Calculated properties

[Ag(C2HO4)(H2O)2] dissolved in water, distorted T-shaped, singlet, ligand bound by 1 carboxyl O, protonated at carboxyl O; ligand, in any protonation state: oxalate / B3LYP-D4/C-PCM with no outer waters / maximum harmonic vibrational wavenumber 3823 1/cm
[Zn(C2H3O2)3(H2O)3]⁻ dissolved in water, octahedral, singlet, ligand bound by 3 carboxyl O; ligand, in any protonation state: acetate / B3LYP-D4/C-PCM with no outer waters / maximum harmonic vibrational wavenumber 3801 1/cm
WO2(C2H2O3)(OH)2²⁻ (aq), distorted octahedral, singlet, ligand bound by 1 alcohol O and 1 carboxyl O; ligand, in any protonation state: glycolate / B3LYP-D4/C-PCM with no outer waters / maximum harmonic vibrational wavenumber 3806 1/cm
[Fe(C6H9N3O2)(OH)(H2O)3]²⁺(aq), octahedral, sextet, ligand bound by 1 carboxyl O and 1 ring N, protonated at amine N and ring N; ligand, in any protonation state: L-histidinate / B3LYP-D4/C-PCM with no outer waters / maximum harmonic vibrational wavenumber 3817 1/cm
[WO(C6H4O2)(C6H5O2)2] dissolved in water, distorted octahedral, singlet, ligand bound by 4 phenolic O and 1 phenolic OH, protonated at coordinated phenolic O and phenolic O; ligand, in any protonation state: catecholate / B3LYP-D4/C-PCM with no outer waters / maximum harmonic vibrational wavenumber 3752 1/cm